DFT results

Calculations on CaAg3Ge (P4mm) with WC yield a density of states within about 0.2 eV of the Fermi level of 0.471 states/eV per atom.
With rev-vdW-DF2, we obtain for O1-nickel(IV) oxide (+1.5% uniaxial deformation along [1-100]) (remark: without LO-TO splitting) a highest zone-center phonon frequency of 628 cm-1.
With SevenNet-0 (machine-learned potential), we obtain for MgSe (P42/mnm) a volume of 28.1 Å³/atom.
Calculations on tetragonal strontium hafnium oxide with r2SCAN meta-GGA (remark: without LO-TO splitting) yield a highest zone-center phonon frequency of 830 cm-1.
With DFT (PBEsol), we obtain for Ni2CuAl (I4/mmm) a phonon-limited resistivity at 300 K of 4.2 μΩ cm.
With PET-MAD-S 1.6 (machine-learned potential), we obtain for HfZr2TiN4 (P-6m2) (remark: without LO-TO splitting) a highest zone-center phonon frequency of 659 cm-1.
Calculations on Li2CdThTe4 (P2/m) with r2SCAN meta-GGA (remark: without LO-TO splitting) yield a highest zone-center phonon frequency of 251 cm-1.
With HSE06 hybrid DFT, we obtain for Ir3PtSn8 (Pm-3m) a volume of 21.5 Å³/atom.
Calculations on Heusler TiRu2Sn (Fm-3m) with HSEsol yield a lowest optical phonon at the zone centre (negative if imaginary) of 224.6 cm⁻¹.
Calculations on HfCoZn (Cmcm) (+1.5% uniaxial strain along [100]) with HSE06 hybrid DFT yield a density of states within about 0.2 eV of the Fermi level of 0.361 states/eV per atom, an energy relative to the unstrained cell of 1.744 meV/atom and a uniaxial stress, positive in tension of 2.284 GPa.
Calculations on TiMoS4 (R3m) (-0.8% uniaxial deformation along [1-100]) with r²SCAN+D3(BJ) yield a mean transverse strain of 0.184 %.
Calculations on BaSr2ZrAl2O9 (P-3m1) (under biaxial strain of +0.5% in the (0001) plane) with PET-OMat-S (machine-learned potential) yield a volume of 12.7 Å³/atom.
Calculations on LiRuBi2O6 (R3) with r2SCAN meta-GGA (remark: not the ground state) yield a lowest optical phonon at the zone centre (negative if imaginary) of 80.40 cm⁻¹.
Calculations on V4Si3Ge (R3) with PET-OMAD-S (machine-learned potential) yield a volume of 13.2 Å³/atom.
With HSE06 hybrid DFT, we obtain for HfZrMn4 (F-43m) (remark: doubtful; without LO-TO splitting) a highest zone-center phonon frequency of 326 cm-1.
Calculations on LiAgPbSnS2Se2 (P1) with DD-r²SCANH+SOC yield a calculated band gap of 1.77 eV.
With DFT (PBEsol), we obtain for PbAg2S2 (P-3m1) (with the lattice vectors of BaAg2S2) a lowest optical phonon at the zone centre (negative if imaginary) of -35.35 cm⁻¹.
With PET-OMat-S (machine-learned potential), we obtain for Sc6RhP2 (P-62m) an elastic constant C44 of 58.39 GPa, a Poisson's ratio (Hill average) of 0.318, a longitudinal speed of sound in a polycrystal of 5.663 km/s, a transverse speed of sound in a polycrystal of 2.927 km/s and an elastic Debye temperature of 363.6 K.
Calculations on CSi7 (R3m) with MS2 yield a density of states within about 0.2 eV of the Fermi level of 0.023 states/eV per atom.
With rVV10, we obtain for AsSeI (P21/m) a calculated band gap of 0.98 eV.
Calculations on Sc3Zn4Si2 (P-62m) with DFT (PBEsol) yield a phonon-limited resistivity at 300 K of 33.4 μΩ cm.
Experiment gives unstrained Mn3Ge (D0_22, I4/mmm) a saturation moment per atom of 0.23 μB (298 K, composition Mn3.4Ge). With r2SCAN meta-GGA, we obtain for hexagonal Mn3Ge (P63/mmc) (-2.4% biaxial strain in the (11-20) plane) a net magnetic moment of 2.49 μB/atom.
Calculations on Nb3WO8 (Pm-3m) (+1.6% uniaxial deformation along [111]) with vdW-DF-cx yield a volume of 10.3 Å³/atom.
With r2SCAN meta-GGA, we obtain for NiGaO3 (P63/mmc) (remark: without LO-TO splitting) a highest zone-center phonon frequency of 732 cm-1.